crystal	system	functional	remark	result
a free-standing (-101) film of 8 cation layers cut from monoclinic (P21/c) HfO2	with 4 H2O taken up on each face per 35 Å² cell	r2SCAN+rVV10	not checked against measurements	energy with respect to the bulk monoclinic (P21/c) phase and isolated H2O at 0 K -162.0 meV per cation
a free-standing (101) film of 2 cation layers cut from tetragonal (P42/nmc) Hf0.5Zr0.5O2	indexed on a 3.6 × 3.6 × 5.2 Å cell, Hf and Zr in alternate planes, with 4 H2O taken up on each face per 45 Å² cell	r2SCAN on r2SCAN+rVV10 geometries	not checked against measurements	energy with respect to the bulk monoclinic (P21/c) phase and isolated H2O at 0 K -135.2 meV per cation; parent bulk phase energy with the monoclinic (P21/c) bulk set to zero 114.1 meV per cation
freestanding (110)-oriented ZrO2 thin film 8 cation layers thick, cut from the ferroelectric orthorhombic Pca2_1 phase	top and bottom surfaces each with 5 adsorbed H2O per 37 Å² cell, polar direction c	r2SCAN on r2SCAN+rVV10 geometries	not checked against measurements	energy with respect to the bulk monoclinic (P21/c) phase and isolated H2O at 0 K -209.4 meV per cation; parent bulk phase energy with the monoclinic (P21/c) bulk set to zero 50.0 meV per cation